Compound	Symmetry	Case	Theory	Remark	Formation energy [eV]	experimental value
GeBi4Te7	P-3m1	V_Te^0 (site 4 of 4), 36-atom cell, from the pure elements	DFT (LDA)	doubtful	1.7	-
ZrSiO4	F-43m	V_O^0, 24-atom cell, from the pure elements	DFT-PBEsol	-	5.9	-
SnGe6Si	P3m1	neutral Sn vacancy, 32-atom cell, from the pure elements	DFT (LDA)	doubtful: it includes the strain energy of another functional's geometry	1.9	-
HfCaAs2	R-3m	O_i^0, under -0.5% of biaxial strain in the (0001) plane ({111} on the underlying cubic axes), 28-atom cell, from the pure elements	DFT-PBE	-	-1.8	-
Al6NbTi	C2/m	H_i^0, 24-atom cell, from the pure elements	DFT-PBE	doubtful: it includes the strain energy of another functional's geometry	0.3	-
TaWSe3Te	P3m1	Te_i^0, 24-atom cell, from the pure elements	SevenNet-0 (machine-learned potential)	doubtful: it includes the strain energy of another functional's geometry	4.3	-
Sr3AsBr3	Pm-3m	neutral As vacancy, 28-atom cell, from the pure elements	DFT-PBEsol	-	4.0	-
GaTeCl	Pnnm	Te_i^0, 24-atom cell, from the pure elements	PBE+D3(BJ)	-	1.7	-
cotunnite-type CaF2	-	V_F^0 (3-fold site), 24-atom cell, Ca-rich	DFT-PBEsol	-	0.7	-
SnSi4C5	I-4m2	Sn_i^0, 50-atom cell, from the pure elements	PBE+D3	doubtful: it includes the strain energy of another functional's geometry	10.6	-
LiPtIn2	Fm-3m	neutral Li vacancy, 32-atom cell, from the pure elements	DFT-PBE	-	0.3	-
GeSi11	P3m1	V_Ge^0, 48-atom cell, Si-rich	SevenNet-0 (machine-learned potential)	-	2.4	-
BC8 Si	-	V_Si^0, 32-atom cell, from the pure elements	spline MEAM (force field)	-	2.2	Si (Fd-3m): vacancy formation energy 3.85 eV (neutral vacancy)
rhombohedral BiFeO3	R3c	neutral Bi-on-Fe antisite, 30-atom cell, from the pure elements	optB88-vdW	doubtful: it includes the strain energy of another functional's geometry	3.1	-
AgNaClBr	R3m	Na_Ag^0, 28-atom cell, from the pure elements	PET-OMat-S (machine-learned potential)	-	-2.7	-
VReB4	P-6m2	neutral Re vacancy, 24-atom cell, from the pure elements	MACE-MPA-0 (machine-learned potential)	-	3.9	-
β-Si3N4	-	V_N^0 (site 2 of 2), 42-atom cell, N-rich	PBE+D3(BJ)	doubtful: it includes the strain energy of another functional's geometry	5.8	-
TiHfO4	P21/m	Hf_Ti^0, 24-atom cell, from the pure elements	SevenNet-l3i5 (machine-learned potential)	-	-1.0	-
TiZrHfN3	Imm2	Ti_Zr^0, 30-atom cell, from the pure elements	DFT-PBE	doubtful: it includes the strain energy of another functional's geometry	-0.1	-
TaAlBa2O6	P4/mmm	V_Al^0, 40-atom cell, from the pure elements	MACE-MPA-0 (machine-learned potential)	-	8.5	-
YLaO3	P2/m	V_La^0, 30-atom cell, from the pure elements	DFT-r2SCAN	-	11.9	-
GaIn3As4	P-43m	V_In^0, 32-atom cell, from the pure elements	PET-OMat-S (machine-learned potential)	-	2.9	-
GeS	-	V_Ge^0 in a sheet, 32-atom cell, Ge-rich	MACE-MPA-0+D3(BJ) (machine-learned potential)	-	0.8	-
HgZnTe2	P63mc	neutral Zn-on-Hg antisite, 32-atom cell, from the pure elements	DFT-PBEsol	-	-0.5	-
VMo2WS8	Imm2	v_S^0 (site 2 of 4), 24-atom cell, from the pure elements	r²SCAN+D3(BJ)-ATM	doubtful: it includes the strain energy of another functional's geometry	2.8	-
KMo2AgC2	P-6m2	neutral Mo vacancy, 24-atom cell, from the pure elements	r²SCAN+rVV10	doubtful: it includes the strain energy of another functional's geometry	2.4	-
YScInN3	Imm2	neutral Sc-on-In antisite, 30-atom cell, from the pure elements	DFT-PBE	doubtful: it includes the strain energy of another functional's geometry	-4.7	-
GaSb-I	-	V_Ga^0, 32-atom cell, Sb-rich	PW91	doubtful: it includes the strain energy of another functional's geometry	1.3	-
AlGaPSb	R3m	Sb_Ga^0, 28-atom cell, from the pure elements	DFT-PBE	-	1.4	-
smithsonite (ZnCO3)	R-3c	neutral Zn vacancy, 40-atom cell, from the pure elements	DFT-PBEsol	-	5.4	-
NaH6Al3Se2O14	R-3m	Se_i^0, 26-atom cell, from the pure elements	SevenNet-0 (machine-learned potential)	-	2.1	-
SnGe	P3m1	V_Ge^0 (site 3 of 4), 32-atom cell, Ge-rich	PET-OMAD-S (machine-learned potential)	-	1.5	-